Calculated properties

Within r²SCAN, harmonic, TaNiB2 in Pnma (element: Ni) is found to have a lowest Γ-point optical phonon frequency (r2SCAN, negative if imaginary) of 112 cm-1, a highest q = 0 phonon frequency from the analytic part of the r2SCAN dynamical matrix of 758 cm-1, a r2SCAN frequency of the softest cell-doubling mode (imaginary shown as negative) of 72 cm-1, a r2SCAN most negative phonon frequency (0 if no imaginary modes) of 0 cm-1, a highest phonon frequency calculated with r2SCAN of 776 cm-1 and a phonon DOS centroid (r2SCAN) of 400 cm-1. ZnGeP2S6 in R3 was studied in r²SCAN+D4, harmonic, where its lowest Γ-point optical phonon frequency (r2SCAN, negative if imaginary) equals 18 cm-1, its highest q = 0 phonon frequency from the analytic part of the r2SCAN dynamical matrix equals 573 cm-1, its r2SCAN frequency of the softest cell-doubling mode (imaginary shown as negative) equals -35 cm-1, its r2SCAN most negative phonon frequency (0 if no imaginary modes) equals -35 cm-1 and its highest phonon frequency calculated with r2SCAN equals 599 cm-1. γ-lithium iron dioxide was studied in harmonic phonons (r²SCAN, with PBE+U's Born charges), where its lowest Γ-point optical phonon frequency (r2SCAN, negative if imaginary) equals 130 cm-1, its highest q = 0 phonon frequency from the analytic part of the r2SCAN dynamical matrix equals 526 cm-1, its r2SCAN frequency of the softest cell-doubling mode (imaginary shown as negative) equals 107 cm-1, its r2SCAN most negative phonon frequency (0 if no imaginary modes) equals 0 cm-1, its highest phonon frequency calculated with r2SCAN equals 642 cm-1 and its phonon DOS centroid (r2SCAN) equals 353 cm-1. LiBF4 in I41/amd (element: Li) was studied in r²SCAN+rVV10, harmonic, where its lowest Γ-point optical phonon frequency (r2SCAN, negative if imaginary) equals 64 cm-1, its highest q = 0 phonon frequency from the analytic part of the r2SCAN dynamical matrix equals 1094 cm-1, its r2SCAN frequency of the softest cell-doubling mode (imaginary shown as negative) equals 60 cm-1, its r2SCAN most negative phonon frequency (0 if no imaginary modes) equals 0 cm-1, its highest phonon frequency calculated with r2SCAN equals 1218 cm-1 and its phonon DOS centroid (r2SCAN) equals 433 cm-1. HoTiO3 in Pnma (element: O) was studied in r²SCAN, harmonic, where its lowest Γ-point optical phonon frequency (r2SCAN, negative if imaginary) equals 83 cm-1, its highest q = 0 phonon frequency from the analytic part of the r2SCAN dynamical matrix equals 588 cm-1, its r2SCAN frequency of the softest cell-doubling mode (imaginary shown as negative) equals 65 cm-1, its r2SCAN most negative phonon frequency (0 if no imaginary modes) equals 0 cm-1, its highest phonon frequency calculated with r2SCAN equals 590 cm-1 and its phonon DOS centroid (r2SCAN) equals 329 cm-1. Within r²SCAN, harmonic, Pt2ZrIn in Fm-3m is found to have a lowest Γ-point optical phonon frequency (r2SCAN, negative if imaginary) of 35 cm-1, a highest q = 0 phonon frequency from the analytic part of the r2SCAN dynamical matrix of 164 cm-1, a r2SCAN frequency of the softest cell-doubling mode (imaginary shown as negative) of -33 cm-1, a r2SCAN frequency of the most unstable phonon mode (negative, or 0 if no mode is imaginary) of -38 cm-1 and a highest phonon frequency calculated with r2SCAN of 194 cm-1. LaNi4Sn2 in I4/mcm (element: Sn) was studied in r²SCAN, harmonic, where its lowest Γ-point optical phonon frequency (r2SCAN, negative if imaginary) equals 74 cm-1, its highest q = 0 phonon frequency from the analytic part of the r2SCAN dynamical matrix equals 261 cm-1, its r2SCAN frequency of the softest cell-doubling mode (imaginary shown as negative) equals -17 cm-1, its r2SCAN most negative phonon frequency (0 if no imaginary modes) equals -17 cm-1 and its highest phonon frequency calculated with r2SCAN equals 266 cm-1. titanium disulphide (TiS2) in R-3m was studied in r²SCAN+rVV10, harmonic, where its lowest Γ-point optical phonon frequency (r2SCAN, negative if imaginary) equals 135 cm-1, its highest q = 0 phonon frequency from the analytic part of the r2SCAN dynamical matrix equals 378 cm-1, its r2SCAN frequency of the softest cell-doubling mode (imaginary shown as negative) equals -37 cm-1, its r2SCAN frequency of the most unstable phonon mode (negative, or 0 if no mode is imaginary) equals -37 cm-1 and its highest phonon frequency calculated with r2SCAN equals 403 cm-1. Within r²SCAN, harmonic, lithium metatitanate (Li2TiO3) in Imm2 is found to have a lowest Γ-point optical phonon frequency (r2SCAN, negative if imaginary) of 153 cm-1, a highest q = 0 phonon frequency from the analytic part of the r2SCAN dynamical matrix of 639 cm-1, a r2SCAN frequency of the softest cell-doubling mode (imaginary shown as negative) of 68 cm-1, a r2SCAN most negative phonon frequency (0 if no imaginary modes) of 0 cm-1, a highest phonon frequency calculated with r2SCAN of 854 cm-1 and a phonon DOS centroid (r2SCAN) of 399 cm-1. Sc2HfZrN4 in P4/mmm was studied in r²SCAN, harmonic, where its lowest Γ-point optical phonon frequency (r2SCAN, negative if imaginary) equals 173 cm-1, its highest q = 0 phonon frequency from the analytic part of the r2SCAN dynamical matrix equals 520 cm-1, its r2SCAN frequency of the softest cell-doubling mode (imaginary shown as negative) equals 123 cm-1, its r2SCAN most negative phonon frequency (0 if no imaginary modes) equals 0 cm-1, its highest phonon frequency calculated with r2SCAN equals 599 cm-1 and its phonon DOS centroid (r2SCAN) equals 361 cm-1. RaPb2F6 in Immm was studied in r²SCAN, harmonic, where its lowest Γ-point optical phonon frequency (r2SCAN, negative if imaginary) equals 33 cm-1, its highest q = 0 phonon frequency from the analytic part of the r2SCAN dynamical matrix equals 311 cm-1, its r2SCAN frequency of the softest cell-doubling mode (imaginary shown as negative) equals 21 cm-1, its r2SCAN most negative phonon frequency (0 if no imaginary modes) equals 0 cm-1, its highest phonon frequency calculated with r2SCAN equals 328 cm-1 and its phonon DOS centroid (r2SCAN) equals 154 cm-1. Within r²SCAN, harmonic, MoTc2Ge in Fm-3m (at: X) is found to have a lowest Γ-point optical phonon frequency (r2SCAN, negative if imaginary) of 136 cm-1, a highest q = 0 phonon frequency from the analytic part of the r2SCAN dynamical matrix of 250 cm-1, a r2SCAN frequency of the softest cell-doubling mode (imaginary shown as negative) of 58 cm-1, a r2SCAN most negative phonon frequency (0 if no imaginary modes) of 0 cm-1, a highest phonon frequency calculated with r2SCAN of 274 cm-1 and a phonon DOS centroid (r2SCAN) of 169 cm-1. Within r²SCAN, harmonic, HfAuAl in Pnma (element: Au) is found to have a lowest Γ-point optical phonon frequency (r2SCAN, negative if imaginary) of 63 cm-1, a highest q = 0 phonon frequency from the analytic part of the r2SCAN dynamical matrix of 345 cm-1, a r2SCAN frequency of the softest cell-doubling mode (imaginary shown as negative) of 47 cm-1, a r2SCAN most negative phonon frequency (0 if no imaginary modes) of 0 cm-1, a highest phonon frequency calculated with r2SCAN of 350 cm-1 and a phonon DOS centroid (r2SCAN) of 160 cm-1. Within r²SCAN, harmonic, TlSb(BO3)2 in R-3 is found to have a lowest Γ-point optical phonon frequency (r2SCAN, negative if imaginary) of 55 cm-1, a highest q = 0 phonon frequency from the analytic part of the r2SCAN dynamical matrix of 1240 cm-1, a r2SCAN frequency of the softest cell-doubling mode (imaginary shown as negative) of 38 cm-1, a r2SCAN most negative phonon frequency (0 if no imaginary modes) of 0 cm-1, a highest phonon frequency calculated with r2SCAN of 1379 cm-1 and a phonon DOS centroid (r2SCAN) of 515 cm-1. K3BaSbTe in P-6m2 (element: Ba) was studied in r²SCAN, harmonic, where its lowest Γ-point optical phonon frequency (r2SCAN, negative if imaginary) equals 47 cm-1, its highest q = 0 phonon frequency from the analytic part of the r2SCAN dynamical matrix equals 141 cm-1, its r2SCAN frequency of the softest cell-doubling mode (imaginary shown as negative) equals 10 cm-1, its r2SCAN most negative phonon frequency (0 if no imaginary modes) equals 0 cm-1, its highest phonon frequency calculated with r2SCAN equals 150 cm-1 and its phonon DOS centroid (r2SCAN) equals 83 cm-1. Within r²SCAN, harmonic, CaCl2 in P42/mnm is found to have a lowest Γ-point optical phonon frequency (r2SCAN, negative if imaginary) of -16 cm-1, a highest q = 0 phonon frequency from the analytic part of the r2SCAN dynamical matrix of 253 cm-1, a r2SCAN frequency of the softest cell-doubling mode (imaginary shown as negative) of 34 cm-1, a r2SCAN most negative phonon frequency (0 if no imaginary modes) of -16 cm-1 and a highest phonon frequency calculated with r2SCAN of 319 cm-1. Within r²SCAN, harmonic, Sc3IF8 in P4/mmm is found to have a lowest Γ-point optical phonon frequency (r2SCAN, negative if imaginary) of 33 cm-1, a highest q = 0 phonon frequency from the analytic part of the r2SCAN dynamical matrix of 619 cm-1, a r2SCAN frequency of the softest cell-doubling mode (imaginary shown as negative) of 12 cm-1, a r2SCAN most negative phonon frequency (0 if no imaginary modes) of 0 cm-1, a highest phonon frequency calculated with r2SCAN of 658 cm-1 and a phonon DOS centroid (r2SCAN) of 256 cm-1. Within r²SCAN, harmonic, LiPdH in P4/mmm (element: H) is found to have a lowest Γ-point optical phonon frequency (r2SCAN, negative if imaginary) of 304 cm-1, a highest q = 0 phonon frequency from the analytic part of the r2SCAN dynamical matrix of 1503 cm-1, a r2SCAN frequency of the softest cell-doubling mode (imaginary shown as negative) of 79 cm-1, a r2SCAN most negative phonon frequency (0 if no imaginary modes) of 0 cm-1, a highest phonon frequency calculated with r2SCAN of 1653 cm-1 and a phonon DOS centroid (r2SCAN) of 478 cm-1. rock-salt NbC in Fm-3m (element: Nb) was studied in r²SCAN, harmonic, where its lowest Γ-point optical phonon frequency (r2SCAN, negative if imaginary) equals 512 cm-1, its highest q = 0 phonon frequency from the analytic part of the r2SCAN dynamical matrix equals 512 cm-1, its r2SCAN frequency of the softest cell-doubling mode (imaginary shown as negative) equals 87 cm-1, its r2SCAN most negative phonon frequency (0 if no imaginary modes) equals 0 cm-1, its highest phonon frequency calculated with r2SCAN equals 649 cm-1 and its phonon DOS centroid (r2SCAN) equals 376 cm-1. Experimentally, NbC (Fm-3m) has a zone-centre TO phonon of 17 THz (zone-centre optical mode, TO and LO not distinguished). NiPdSb2 in P-3m1 (element: Sb) was studied in r²SCAN+rVV10, harmonic, where its lowest Γ-point optical phonon frequency (r2SCAN, negative if imaginary) equals 103 cm-1, its highest q = 0 phonon frequency from the analytic part of the r2SCAN dynamical matrix equals 227 cm-1, its r2SCAN frequency of the softest cell-doubling mode (imaginary shown as negative) equals 66 cm-1, its r2SCAN most negative phonon frequency (0 if no imaginary modes) equals 0 cm-1, its highest phonon frequency calculated with r2SCAN equals 244 cm-1 and its phonon DOS centroid (r2SCAN) equals 137 cm-1. Within r²SCAN+rVV10, harmonic, NaSnP in R3m is found to have a lowest Γ-point optical phonon frequency (r2SCAN, negative if imaginary) of 103 cm-1, a highest q = 0 phonon frequency from the analytic part of the r2SCAN dynamical matrix of 314 cm-1, a r2SCAN frequency of the softest cell-doubling mode (imaginary shown as negative) of 18 cm-1, a r2SCAN most negative phonon frequency (0 if no imaginary modes) of 0 cm-1, a highest phonon frequency calculated with r2SCAN of 327 cm-1 and a phonon DOS centroid (r2SCAN) of 163 cm-1. Within r²SCAN, harmonic, Li2BiInS4 in C2/c is found to have a lowest Γ-point optical phonon frequency (r2SCAN, negative if imaginary) of 33 cm-1, a highest q = 0 phonon frequency from the analytic part of the r2SCAN dynamical matrix of 327 cm-1, a r2SCAN frequency of the softest cell-doubling mode (imaginary shown as negative) of 17 cm-1, a r2SCAN most negative phonon frequency (0 if no imaginary modes) of 0 cm-1, a highest phonon frequency calculated with r2SCAN of 335 cm-1 and a phonon DOS centroid (r2SCAN) of 170 cm-1. Li4ZnPF3 in Cmcm was studied in r²SCAN, harmonic, where its lowest Γ-point optical phonon frequency (r2SCAN, negative if imaginary) equals 87 cm-1, its highest q = 0 phonon frequency from the analytic part of the r2SCAN dynamical matrix equals 577 cm-1, its r2SCAN frequency of the softest cell-doubling mode (imaginary shown as negative) equals 47 cm-1, its r2SCAN most negative phonon frequency (0 if no imaginary modes) equals 0 cm-1, its highest phonon frequency calculated with r2SCAN equals 647 cm-1 and its phonon DOS centroid (r2SCAN) equals 288 cm-1. NbAu2 in P6/mmm (element: Au) was studied in r²SCAN, harmonic, where its lowest Γ-point optical phonon frequency (r2SCAN, negative if imaginary) equals 58 cm-1, its highest q = 0 phonon frequency from the analytic part of the r2SCAN dynamical matrix equals 171 cm-1, its r2SCAN frequency of the softest cell-doubling mode (imaginary shown as negative) equals 37 cm-1, its r2SCAN most negative phonon frequency (0 if no imaginary modes) equals 0 cm-1, its highest phonon frequency calculated with r2SCAN equals 189 cm-1 and its phonon DOS centroid (r2SCAN) equals 127 cm-1. Within r²SCAN+rVV10, harmonic, orthorhombic copper germanium selenide (element: Ge) is found to have a lowest Γ-point optical phonon frequency (r2SCAN, negative if imaginary) of 51 cm-1, a highest q = 0 phonon frequency from the analytic part of the r2SCAN dynamical matrix of 275 cm-1, a highest phonon frequency calculated with r2SCAN of 283 cm-1, a phonon DOS centroid (r2SCAN) of 151 cm-1, a r2SCAN ratio of the top to the bottom of the first phonon gap (1 if gapless) of 1.09 and a zero-point energy EZP from r2SCAN phonons of 28.1 meV/atom. Within r²SCAN+rVV10, harmonic, CaSnS2 in P4/mmm is found to have a lowest Γ-point optical phonon frequency (r2SCAN, negative if imaginary) of -51 cm-1, a highest q = 0 phonon frequency from the analytic part of the r2SCAN dynamical matrix of 234 cm-1, a r2SCAN frequency of the softest cell-doubling mode (imaginary shown as negative) of -69 cm-1, a r2SCAN most negative phonon frequency (0 if no imaginary modes) of -69 cm-1 and a highest phonon frequency calculated with r2SCAN of 287 cm-1. Mo2N in P63/mmc was studied in r²SCAN, harmonic, where its lowest Γ-point optical phonon frequency (r2SCAN, negative if imaginary) equals 9 cm-1, its highest q = 0 phonon frequency from the analytic part of the r2SCAN dynamical matrix equals 564 cm-1, its r2SCAN frequency of the softest cell-doubling mode (imaginary shown as negative) equals 39 cm-1, its r2SCAN most negative phonon frequency (0 if no imaginary modes) equals 0 cm-1, its highest phonon frequency calculated with r2SCAN equals 590 cm-1 and its phonon DOS centroid (r2SCAN) equals 304 cm-1. double perovskite La2MgGeO6 (element: La) was studied in r²SCAN, harmonic, where its lowest Γ-point optical phonon frequency (r2SCAN, negative if imaginary) equals 43 cm-1, its highest q = 0 phonon frequency from the analytic part of the r2SCAN dynamical matrix equals 725 cm-1, its r2SCAN frequency of the softest cell-doubling mode (imaginary shown as negative) equals 65 cm-1, its r2SCAN most negative phonon frequency (0 if no imaginary modes) equals 0 cm-1, its highest phonon frequency calculated with r2SCAN equals 725 cm-1 and its phonon DOS centroid (r2SCAN) equals 341 cm-1. Within r²SCAN, harmonic, RuRhSb2 in Pmc21 (element: Sb) is found to have a lowest Γ-point optical phonon frequency (r2SCAN, negative if imaginary) of 86 cm-1, a highest q = 0 phonon frequency from the analytic part of the r2SCAN dynamical matrix of 252 cm-1, a r2SCAN frequency of the softest cell-doubling mode (imaginary shown as negative) of 61 cm-1, a r2SCAN most negative phonon frequency (0 if no imaginary modes) of 0 cm-1, a highest phonon frequency calculated with r2SCAN of 254 cm-1 and a phonon DOS centroid (r2SCAN) of 156 cm-1. Li2PtNbO2 in P-6m2 was studied in r²SCAN, harmonic, where its lowest Γ-point optical phonon frequency (r2SCAN, negative if imaginary) equals 48 cm-1, its highest q = 0 phonon frequency from the analytic part of the r2SCAN dynamical matrix equals 673 cm-1, its r2SCAN frequency of the softest cell-doubling mode (imaginary shown as negative) equals 30 cm-1, its r2SCAN most negative phonon frequency (0 if no imaginary modes) equals 0 cm-1, its highest phonon frequency calculated with r2SCAN equals 675 cm-1 and its phonon DOS centroid (r2SCAN) equals 339 cm-1. Within r²SCAN+rVV10, harmonic, ScTaS4 in P2 is found to have a lowest Γ-point optical phonon frequency (r2SCAN, negative if imaginary) of 90 cm-1, a highest q = 0 phonon frequency from the analytic part of the r2SCAN dynamical matrix of 378 cm-1, a r2SCAN frequency of the softest cell-doubling mode (imaginary shown as negative) of -22 cm-1, a r2SCAN most negative phonon frequency (0 if no imaginary modes) of -22 cm-1 and a highest phonon frequency calculated with r2SCAN of 398 cm-1. Na2HPO4 in Pmn21 was studied in r²SCAN, harmonic, where its lowest Γ-point optical phonon frequency (r2SCAN, negative if imaginary) equals 84 cm-1, its highest q = 0 phonon frequency from the analytic part of the r2SCAN dynamical matrix equals 3046 cm-1, its r2SCAN frequency of the softest cell-doubling mode (imaginary shown as negative) equals 12 cm-1, its r2SCAN most negative phonon frequency (0 if no imaginary modes) equals 0 cm-1, its highest phonon frequency calculated with r2SCAN equals 3125 cm-1 and its phonon DOS centroid (r2SCAN) equals 577 cm-1.